Simulation summary

formula & symmetry & system & functional & depth of the hydrogen interstitial donor level below the conduction band edge, from HSE06 [eV] & EA − E_VBM of the defect (HSE06) [eV] & min(ET − EV, EC − ET) for the deepest defect level in HSE06 [eV] & formation energy of interstitial H⁺ at the valence band maximum (HSE06, relative to H₂ gas) [eV] \\
\hline
MoO3 & R3c & interstitial H & the study of a defect in HSE06 (with r2SCAN's lattice and size correction) & 0.93 & 3.68 & 0.93 & -2.76 \\